Calculated properties

Calculations on LuMgTi4Co6 in I4/mmm with LDA yield a density of states within about 0.4 eV of the Fermi level of 0.920 states/eV per atom and a largest spin moment on one atom of 0.000 μB.
Calculations on ZrTa2TiB4 in Pmm2 with HSE06 yield a theoretical band gap of 0.00 eV.
Calculations on LuRhH6 in R-3m, no. 166 with r2SCAN yield a mean electron effective mass of 0.50 electron masses.
With MS2, we obtain for TaRuAl in I4mm a formation energy of -0.45 eV per atom.
With r2SCAN+D4, we obtain for SiC2N4 in Pn-3m, no. 224 (at 1 GPa) a theoretical band gap of 4.85 eV.
Calculations on PtCoZnGa in F-43m, no. 216 with MS-PBEl (remark: not the ground state) yield a net magnetic moment of 0.33 μB per atom.
With PBEsol, we obtain for ordered Mg0.25Cd0.75S0.75Te0.25 in Pmn2_1, no. 31 (fixed MgHg3S3Te cell) a lowest optical phonon at the zone centre (negative if imaginary) of 36.04 cm⁻¹.
Calculations on Rb2ZnGeSe4 in I-42m, no. 121 with DD-RSH-CAM yield a theoretical smallest direct gap of 3.740 eV.
Calculations on Mg5PdSn in P4/mmm, no. 123 with PBEsol yield a volume of 21.0 Å³ per atom.
With evGW@r2SCAN, we obtain for K3InBr4 in I4/mmm, no. 139 a theoretical band gap of 4.73 eV.
Calculations on MnZnO2 in P-4m2, no. 115 with RPA@r2SCAN yield an energy of mixing from ZnO and MnO in the F-43m structure of 3.031 meV/atom.
With r2SCAN, we obtain for Sc2AlN3 in P2_1/m, no. 11 (remark: doubtful) a mean electron effective mass of 0.34 electron masses.
Calculations on ordered Ga1.5Al1.5N2As in P3m1, no. 156 with PET-OMat-S (machine-learned potential) yield a bulk modulus of 109 GPa.
Calculations on CuAl3Sb2Te2 in P-4m2, no. 115 with SOGGA yield a theoretical smallest direct gap of 0.832 eV.
With HSE06, we obtain for MnCo2AuN in P4/mmm (on the lattice of MnCo2CuN) (remark: without LO-TO splitting) a highest zone-center phonon frequency of 736 cm⁻¹.
Calculations on BaAgGa3 in I4mm, no. 107 with r2SCAN yield a volume of 23.0 Å³ per atom.
With r2SCAN, we obtain for Cd5S2Se3 in R3m (+1% biaxial strain in the (0001) plane, other dimensions held) an energy relative to the unstrained cell of 2.117 meV/atom and a mean in-plane stress, positive in tension of 1.204 GPa.
With PBEsol+DMFT, we obtain for TiAu2Cu in P4mm a largest lasting moment of a d shell in the paramagnet of 0.567 μB, a largest instantaneous moment of a d shell of 1.714 μB and a mass enhancement of the quasiparticles of 1.446.
Calculations on CuSc2O in R3m, no. 160 with PBEsol yield an elastic Debye temperature of 417.4 K.
With HSE06, we obtain for MgB2SeS3 in Cm, no. 8 a theoretical smallest direct gap of 3.143 eV.
With r2SCAN, we obtain for Cu2CdSnSSe3 in Cm, no. 8 a formation energy of -0.47 eV per atom.
Calculations on CaBa2Br6 in R-3m, no. 166 with rVV10 (remark: without LO-TO splitting) yield a highest zone-center phonon frequency of 168 cm⁻¹.
With r2SCAN, we obtain for ThTl2F6 in P-62m, no. 189 a formation energy of -3.35 eV per atom.
Calculations on GaGeSb2 in R-3m, no. 166 with optB88-vdW yield a theoretical band gap of 0.00 eV.
With PBEsol, we obtain for ordered Mg0.2Cd0.8S in R3m, no. 160 (remark: without LO-TO splitting) a highest zone-center phonon frequency of 364 cm⁻¹.
With r2SCAN, we obtain for ordered Sc0.5Al0.5N in R-3m, no. 166 a volume of 9.8 Å³ per atom.
Calculations on copper indium sulfide in R3m, no. 160 with LAK (remark: doubtful: it includes the strain energy of another functional's geometry) yield an energy relative to the I-42d structure of 81.80 meV/atom.
Calculations on Sc3Ru2Ni in Cmmm, no. 65 with r2SCAN-L yield a density of states within about 0.2 eV of the Fermi level of 0.467 states/eV per atom.
With rVV10, we obtain for ordered ZrS0.5Se1.5 in P-1, no. 2 a hole mass (harmonic mean over directions) of 0.297 m_e.
With LDA, we obtain for SnO in Pmn21 a lowest optical phonon at the zone centre (negative if imaginary) of 100.2 cm⁻¹.
With PBEsol, we obtain for AgInGe2O6 in R3, no. 146 a density of states within about 0.2 eV of the Fermi level of 0.277 states/eV per atom, a shear modulus (Hill average) of 79.72 GPa, a Young's modulus (Hill average) of 206.2 GPa, an elastic constant C11 of 326.3 GPa, an elastic constant C12 of 150.9 GPa and an elastic constant C13 of 86.11 GPa.
Calculations on Mg2STe in P3m1 with vdW-DF3-opt2 yield a volume of 27.9 Å³ per atom.